Simulation summary

DFT (r2SCAN) predicts that tetragonal MnO<sub>2</sub> (space group No. 102) (ε<sub>biax</sub> = +1.5% in the (001) plane) has a strain perpendicular to the (001) plane of -1.025 %. DFT (r2SCAN) predicts that tetragonal ThIr<sub>2</sub>Si<sub>2</sub> (space group No. 129) (ε<sub>biax</sub> = +3% in the (001) plane) has a strain perpendicular to the (001) plane of -2.766 %.